[r2SCAN] Y3S4 (C2/m): imaginary part of the dielectric constant due to interband transitions at 3 eV = 0.35, imaginary part of the dielectric constant due to interband transitions at 5 eV = 4.6
[r2SCAN] Zr4CSb2N (P-3m1): imaginary part of the dielectric constant due to interband transitions at 3 eV = 14, imaginary part of the dielectric constant due to interband transitions at 5 eV = 9.3
[r2SCAN] orthorhombic HfCuIn (Cmcm): imaginary part of the dielectric constant due to interband transitions at 0.5 eV = 34, imaginary part of the dielectric constant due to interband transitions at 0.75 eV = 25, imaginary part of the dielectric constant due to interband transitions at 1 eV = 28, imaginary part of the dielectric constant due to interband transitions at 1.25 eV = 23, imaginary part of the dielectric constant due to interband transitions at 1.5 eV = 22, imaginary part of the dielectric constant due to interband transitions at 2 eV = 23
[r2SCAN] tetragonal TiV₄Ru₅ (P4/mmm): imaginary part of the dielectric constant due to interband transitions at 0.5 eV = 98, imaginary part of the dielectric constant due to interband transitions at 0.75 eV = 46, imaginary part of the dielectric constant due to interband transitions at 1 eV = 29, imaginary part of the dielectric constant due to interband transitions at 1.25 eV = 26, imaginary part of the dielectric constant due to interband transitions at 1.5 eV = 29, imaginary part of the dielectric constant due to interband transitions at 2 eV = 34